Computed values

When Zr2I3Br (Pmn21) is calculated with r2SCAN+rVV10, the electron density-of-states effective mass is 5.07 m_e, the electron effective mass in the lightest direction is 0.44 m_e, the interband spacing to the next-higher band at the electron band edge is 0.00 eV, the density of states effective mass of holes m_dh is 1.37 m_e, the minimum eigenvalue of the hole effective-mass tensor is 0.84 m_e and the highest hole effective mass in any crystal direction is 1.13 m_e.
When Sr₃Sc₂O₅I₂ (Cmcm) is calculated with r2SCAN+rVV10, the electron density-of-states effective mass is 1.48 m_e, the electron effective mass in the lightest direction is 0.57 m_e, the interband spacing to the next-higher band at the electron band edge is 0.23 eV, the density of states effective mass of holes m_dh is 4.36 m_e, the minimum eigenvalue of the hole effective-mass tensor is 0.82 m_e and the vertical energy spacing from the valence band edge to the next band below is 0.00 eV.
We ran DFT (r2SCAN) on rhombohedral Cr₂S₃ (R3̄) and found that its electron density-of-states effective mass is 1.16 m_e, its electron effective mass in the lightest direction is 0.62 m_e, its maximum directional electron effective mass is 1.58 m_e, its interband spacing to the next-higher band at the electron band edge is 0.00 eV, its density of states effective mass of holes m_dh is 1.55 m_e and its minimum eigenvalue of the hole effective-mass tensor is 1.11 m_e.
We ran r2SCAN+rVV10 on Na₃Ba₃Bi₂Sb (P6̄2m) and found that its electron density-of-states effective mass is 0.39 m_e, its electron effective mass in the lightest direction is 0.19 m_e, its maximum directional electron effective mass is 0.70 m_e, its interband spacing to the next-higher band at the electron band edge is 0.13 eV, its density of states effective mass of holes m_dh is 0.43 m_e and its minimum eigenvalue of the hole effective-mass tensor is 0.13 m_e.